{"compound": "ThNF", "space_group": "R-3m", "method": "r2SCAN meta-GGA", "highest polar longitudinal frequency [cm-1]": 629}
{"compound": "monoclinic Sn₃Se₂S₂", "space_group": "C2/m, #12", "method": "r²SCAN+rVV10", "highest phonon frequency [cm-1]": 309, "highest longitudinal phonon frequency at gamma [cm-1]": 309, "mean phonon frequency [cm-1]": 139, "Debye temperature of the mean phonon frequency [K]": 266, "widest phonon gap [cm-1]": 0, "zero point energy [meV/atom]": 25.8}
{"compound": "monoclinic KHC₃O₂", "space_group": "P2₁/c, #14", "system": "n-type conduction", "method": "r²SCAN with spin–orbit coupling", "remark": "The electrons are so heavy that they may hop rather than move in bands, which the calculation assumes", "Seebeck coefficient at 300 K (doping 1e+18 per cm³) [μV/K]": -749, "Seebeck coefficient at 300 K (doping 1e+19 per cm³) [μV/K]": -550, "Seebeck coefficient at 300 K (doping 1e+20 per cm³) [μV/K]": -352, "Seebeck coefficient at 300 K (doping 1e+21 per cm³) [μV/K]": -149}
{"compound": "tetragonal barium gold fluoride (BaAu₂F₈)", "space_group": "I422, #97", "method": "r2SCAN meta-GGA", "highest phonon frequency [cm-1]": 635, "highest longitudinal phonon frequency at gamma [cm-1]": 635, "mean phonon frequency [cm-1]": 251, "Debye temperature of the mean phonon frequency [K]": 482, "widest phonon gap [cm-1]": 275, "zero point energy [meV/atom]": 46.7}
{"compound": "tetragonal CuIn₂PS₂", "space_group": "I4̄m2, #119", "method": "r2SCAN meta-GGA", "rms displacement at 298 K (S, c) [Å]": 0.098, "rms displacement at 298 K (S, perpendicular to c) [Å]": 0.097}
{"compound": "ZnAs2", "space_group": "P21/c", "method": "r2SCAN meta-GGA", "rms displacement along one axis at 298 K (Zn) [Å]": 0.104, "rms displacement along one axis at 298 K (As) [Å]": 0.091}
{"compound": "hexagonal WAl₅ intermetallic", "space_group": "P6₃22, #182", "method": "r2SCAN meta-GGA", "superconducting temperature at other mu star (0.10) [K]": 0.00, "superconducting temperature at other mu star (0.16) [K]": 0.00}
{"compound": "CuAs3O8", "space_group": "C2/m", "system": "electrons", "method": "HSE06 with spin–orbit coupling", "Seebeck coefficient at 900 K (doping 1e+18 per cm³) [μV/K]": -496, "Seebeck coefficient at 900 K (doping 1e+19 per cm³) [μV/K]": -384, "Seebeck coefficient at 900 K (doping 1e+20 per cm³) [μV/K]": -197, "Seebeck coefficient at 900 K (doping 1e+21 per cm³) [μV/K]": -56}